DFT results

Hg incorporated on the Ag sublattice in silver nitrate (R-3c, rhombohedral) (1 in 6) was studied in DFT (r2SCAN), where its cell spin magnetic moment equals 1 μB and its largest atomic spin magnetic moment equals 0.345 μB.
Within rev-vdW-DF2, a neutral P vacancy (site 4 of 4) in Nb8AsP7 (P1) (32-atom cell) is found to have a theoretical HOMO-LUMO gap of 0.000 eV.
Ba incorporated on the La sublattice in LaPdP (P63/mmc, hexagonal) (1 in 8) was studied in DFT (r2SCAN), where its lattice constant a equals 4.280 Å, its average distance from the impurity site to the 12 nearest atoms equals 3.258 Å and its relative change in mean atomic volume equals 1.657 %.
La2NiCuSi4 (C2, monoclinic) was studied in r²SCAN+SOC, where its mean density of states in a window of roughly ±0.4 eV centred on E_F equals 0.298 states/eV per atom.
The (11-20) surface of BaOsCoO6 (P312) (5.1 Å film) was studied in DFT (PBEsol), where its EA equals 5.37 eV.
Within DFT-LDA, the (001) face of IrAsTe (P21/c, monoclinic) (6.2 Å film) is found to have a theoretical band-gap energy of 0.00 eV.
Within DFT (PBEsol), the (11-20) surface of Mg2CdHgSe4 (P3m1) (4.3 Å film) is found to have an E_surf of 0.31 J/m2.
Within HSEsol, A15 Mo3Ir is found to have a mean density of states in a window of roughly ±0.4 eV centred on E_F of 0.898 states/eV per atom.
Within hybrid DFT (HSE06), the (110) face of ordered Cd0.5Zn0.5S (Pmn21, orthorhombic) (3.4 Å film) is found to have an EA of 3.13 eV.
Within r²SCAN+SOC, neutral antisite Sb on the Pd sublattice in Pd3NiSb8 (R-3, rhombohedral) (24-atom cell) is found to have a mean density of states in a window of roughly ±0.4 eV centred on E_F of 0.370 states/eV per atom.
A neutral Se interstitial in TaWSe4 (P-6m2) (24-atom cell, from the pure elements) was studied in r²SCAN+rVV10 (remark: doubtful: the cells may differ in a second way, such as a distortion that only some of them made, so their differences needn't come from the stated change), where its ΔE_f equals 2.59 eV.
Within DFT (r2SCAN), the (110) surface of Zr5Ru4Cu (P4/mmm) (4.6 Å film) is found to have a mean density of states in a window of roughly ±0.2 eV centred on E_F of 0.738 states/eV per atom.
A neutral Pt vacancy (12-fold site) in Sc2Pt3CuSi4 (P-4m2) (40-atom cell) was studied in r²SCAN+SOC, where its mean density of states in a window of roughly ±0.4 eV centred on E_F equals 0.407 states/eV per atom.
Within DFT (r2SCAN), the (100) face of CeCu2Si2 (I4/mmm, tetragonal) (4.0 Å film) (remark: doubtful) is found to have a mean density of states in a window of roughly ±0.2 eV centred on E_F of 1.954 states/eV per atom.
La2Cu2O5 (Pbam, orthorhombic) was studied in DFT (PBEsol), where its mean density of states in a window of roughly ±0.4 eV centred on E_F equals 0.245 states/eV per atom.
Within hybrid DFT (HSE06), Ti substituting for Zr in Zr2PdNi3In2 (P-4m2) (1 in 8) is found to have a substitutional energy of 0.48 eV.
The neutral In vacancy (site 2 of 2) in ordered In0.5Al0.5P0.75As0.25 (P3m1, trigonal) (32-atom cell, from the pure elements) was studied in DFT (r2SCAN) (remark: doubtful), where its ΔE_f equals 4.28 eV.
Cu substituting for Zn (site 3 of 3) in CdZn6O7 (Imm2) (1 in 12) was studied in optPBE-vdW, where its cell spin magnetic moment equals 0.999 μB and its largest atomic spin magnetic moment equals 0.562 μB.
Within DFT (r2SCAN), the (010) face of Cr2Ag2SbS6 (C2/m, monoclinic) (5.4 Å film) is found to have a net magnetization of 0.45 μB per atom.
Pt2NiCu9 (P-3m1, trigonal) was studied in DFT (PBEsol), where its bulk modulus B_0 equals 193 GPa.
Se incorporated on the S sublattice (3-fold site) in Bi4As2S3 (P-3m1, trigonal) (1 in 12) was studied in r²SCAN+D3(BJ), where its substitutional energy equals 0.03 eV.
The neutral Ni vacancy (12-fold site) in Ni6In2N (P4/mmm, tetragonal) (36-atom cell, from the pure elements) was studied in MACE-MPA-0 (machine-learned potential), where its ΔE_f equals 0.67 eV.
Within DFT (r2SCAN), CaCu6Si2 (P4/mmm, tetragonal) is found to have a lattice constant a of 4.063 Å and a c-axis length of 7.664 Å.
The (110) surface of Heusler ScPd2Al (Fm-3m) (6.7 Å film) was studied in DFT (PBEsol), where its WF equals 4.12 eV.
F incorporated on the O sublattice (site 6 of 6) in Sr2H3B5O11 (C2, monoclinic) (1 in 22) was studied in DFT (PBEsol), where its cell spin magnetic moment equals 1 μB.
Within DFT (PBEsol), Ca4GeS5 (I4, tetragonal) is found to have a reciprocal of the direction-averaged inverse hole effective mass of 0.591 m₀ and a median energy of optical excitations of 4.876 eV.
A neutral Sc-on-Ga antisite in Sc5Ga2Sn (Fmmm) (32-atom cell) was studied in DFT (r2SCAN), where its average nearest-neighbor outward relaxation at the defect site equals 0.103 Å and its maximum change in position of a host atom equals 0.196 Å.
Within MACE-MPA-0 (machine-learned potential), FeCo2Ge2 (Pmma, orthorhombic) is found to have a bulk modulus B_0 of 166 GPa.
Within DFT (r2SCAN), Ni incorporated on the Pt sublattice (site 1 of 5) in VPt14Zn (P4/mmm, tetragonal) (1 in 28) is found to have a mean density of states in a window of roughly ±0.4 eV centred on E_F of 1.028 states/eV per atom, a spin polarization near E_F of 0.25 %, a cell spin magnetic moment of 2.868 μB and a largest atomic spin magnetic moment of 1.120 μB.
The (11-20) surface of PtPdSi4 (R-3m) (6.1 Å film) was studied in DFT-LDA, where its mean density of states in a window of roughly ±0.2 eV centred on E_F equals 0.395 states/eV per atom.
Within hybrid DFT (HSE06), InSiTe3 (P-31m, trigonal) is found to have a theoretical largest spacing between adjacent energy levels near the Fermi level of 0.958 eV and a theoretical HOMO-LUMO gap of 0.958 eV.
Within DFT (PBEsol), Cs2HgClBr3 (Immm, orthorhombic) is found to have a conduction-band effective mass of 0.53 m₀.